First-principles data

Compound & Symmetry & Theory & Result \\
\hline
monoclinic Ti2NbSe4 & C2/m & r²SCAN & dNN(Ti–Se) 2.54 Å; dNN(Nb–Se) 2.63 Å \\
orthorhombic NiRhPd14 & Amm2 & r²SCAN & dNN(Ni–Pd) 2.70 Å; dNN(Rh–Pd) 2.71 Å; closest Pd–Pd contact distance 2.72 Å \\
cubic Sr4MgSb3O12 & Im-3m & r²SCAN & dNN(Sb–O) 1.96 Å; dNN(Mg–O) 2.08 Å; dNN(Sr–O) 2.86 Å \\
C13H20BrNO2 & P-1 & r²SCAN+rVV10 & dNN(H–O) 0.98 Å; dNN(C–H) 1.08 Å; dNN(C–O) 1.22 Å; closest C–C contact distance 1.39 Å; dNN(C–N) 1.50 Å; dNN(H–Br) 2.29 Å \\
trigonal K4MnMo4O15 & P-3 & r²SCAN+U & dNN(Mo–O) 1.74 Å; dNN(Mn–O) 2.12 Å; dNN(K–O) 2.64 Å \\
cubic La12Co6Sn & Im-3 & r²SCAN & closest Co–Co contact distance 2.27 Å; dNN(La–Co) 2.79 Å; dNN(La–Sn) 3.72 Å \\
tetragonal La5Ni2Sn & I4/mcm & r²SCAN & closest Ni–Ni contact distance 2.88 Å; dNN(La–Ni) 2.97 Å; dNN(La–Sn) 3.45 Å \\
tetragonal WFeNi2 & I4/mmm & r²SCAN & closest Ni–Ni contact distance 2.55 Å; dNN(W–Fe) 2.55 Å \\
trigonal Ti2S3 & P-31c & r²SCAN & dNN(Ti–S) 2.45 Å \\
orthorhombic Sr6In5Sn & Cmmm & r²SCAN & dNN(Sr–In) 3.41 Å; dNN(Sr–Sn) 3.47 Å \\
La3SbSe2 & Immm & r²SCAN+rVV10 & dNN(La–Se) 3.08 Å; dNN(La–Sb) 3.13 Å \\
tetragonal Ni5Zn2Si & I4/mmm & r²SCAN & closest Ni–Ni contact distance 2.40 Å; dNN(Ni–Si) 2.40 Å; dNN(Ni–Zn) 2.49 Å \\